Computed values

Q: What does PBEsol give for CdMg3STe3 (R3m, #160) (remark: without LO-TO splitting)?
A: The highest zone-center phonon frequency is 300 cm-1.

Q: What does LDA give for CdN6 (C2, #5)?
A: The hole mass (harmonic mean over directions) is 1.811 m_e.

Q: What does PBEsol give for AlSc2Zr (P4/mmm) (on the lattice of MgSc2Zr)?
A: The resistivity from phonons at 300 K (in the basal plane) is 55.55 μΩ cm, the resistivity from phonons at 300 K (along c) is 101.6 μΩ cm, the electron-phonon coupling constant λ is 0.511 and the electrons' mean free path at 300 K is 2.556 nm.

Task: estimate the LDA result for LaPdGe (P6_3/mmc, #194).
Answer: density of states within about 0.2 eV of the Fermi level 0.984 states/eV per atom

Task: estimate the GFN1-xTB (tight binding) result for Ag5BrI4 (I4/mmm, #139) (+1% biaxial strain in the (110) plane).
Answer: calculated band gap 1.6 eV

Task: estimate the MGGAC result for Pb5ZnS6 (P-3m1, #164).
Answer: hole mass (harmonic mean over directions) 0.193 m_e

Q: What does r2SCAN+D4 give for SiC2N4 (Pn-3m, #224) (at 2 GPa)?
A: The lowest optical phonon at the zone centre (negative if imaginary) is -130.6 cm⁻¹, the mean electronic relative permittivity is 2.480, the long-wavelength refractive index (mean over directions) is 1.575 and the birefringence (extraordinary less ordinary index) is 0.000.

Q: What does r2SCAN give for SrMoF6 (P312, #149) (-0.8% biaxial strain in the (11-20) plane) (remark: without LO-TO splitting)?
A: The highest zone-center phonon frequency is 616 cm-1.

Q: What does LAK give for Pd2PtSn (P4/mmm, #123) (-4.5% biaxial strain in the (001) plane, other dimensions held) (remark: doubtful: the average over energy may be far from the value at the Fermi level itself, and can even change the other way)?
A: The density of states within about 0.2 eV of the Fermi level is 0.263 states/eV per atom.

Task: estimate the HSE06 result for La2Pt2Zn (Immm, #71).
Answer: formation energy -1.1 eV/atom

Task: estimate the PET-OMat-S (machine-learned potential) result for La2SnSi3Sb2 (Fmmm, #69).
Answer: shear modulus (Hill average) 26.63 GPa, Young's modulus (Hill average) 69.87 GPa, highest zone-centre vibration of the computed cell 195.2 cm⁻¹, Poisson's ratio (Hill average) 0.312, longitudinal speed of sound in a polycrystal 3.954 km/s and transverse speed of sound in a polycrystal 2.067 km/s

Q: What does LDA give for MgCaS2 (R-3m, #166)?
A: The calculated band gap is 2.4 eV.